Computed values

Si–Si bond rupture in aqueous medium with OH⁻ as the etching species (silicon represented by the cluster Si(SiH3)F2–SiH3), without additional explicit water molecules, etchant 1 mol L⁻¹, associative route / ωB97M-V/SMD//B3LYP-D4 (remark: this method missed its lab check; no saddle was found, so a constrained structure stands in for it; with so few waters the separated reactants lie too high, so the etchant seems too reactive) / electronic energy of the first transition state (Si-O bond formation) relative to the separated reactants -10.4 kJ mol⁻¹
gas-phase reaction of CoH(PF3)3 with H2 giving the oxidative-addition product CoH3(PF3)3 / ωB97M-V//ωB97X-D3(BJ) (remark: this method missed its lab check on activation energies) / enthalpy change at 298 K from the separated reactants to the singlet activated complex of step 2 of 2 -77.1 kJ mol⁻¹